Simulation summary

1. Pd3Pt4Sb (I4/mmm, #139): r2SCAN principal EFG component Vzz at the Pt site -8.57 ×10²¹ V/m², Pt quadrupolar asymmetry parameter ηQ 0.18